{"compound": "Hf₂MoC₃", "space_group": "No. 186", "method": "r2SCAN", "density of states within about 0.4 eV of the Fermi level [states/eV per atom]": 0.643}
{"compound": "Ti₃ZrO₈", "space_group": "No. 10", "method": "r2SCAN", "energy of formation [eV per atom]": -3.38}
{"compound": "GeBi₂Sb₂Te₇", "space_group": "No. 156", "system": "+0.5% (0001) biaxial strain", "method": "rev-vdW-DF2", "theoretical smallest direct gap [eV]": 0.227}
{"compound": "Pd₃CoSi₈", "space_group": "No. 47", "method": "r²SCAN+rVV10", "density of states within about 0.4 eV of the Fermi level [states/eV per atom]": 0.213}